With PBE, we obtain for ordered HgS<sub>0.5</sub>Se<sub>0.25</sub>Te<sub>0.25</sub> (P1) (P1 order with 58% unlike pairs) a volume of 31 Å³/atom.

With MACE-MPA-0 (machine-learned potential), we obtain for Mg3ZnO4 (P4/mmm) a volume of 10 Å³/atom.

Calculations on ordered Sn<sub>0.5</sub>Ge<sub>0.5</sub>Te (R-3m) with PBEsol yield a volume of 28 Å³/atom.

With SevenNet-l3i5 (machine-learned potential), we obtain for Co<sub>3</sub>Ni<sub>3</sub>Sb<sub>2</sub> (P4mm) a volume of 13 Å³/atom.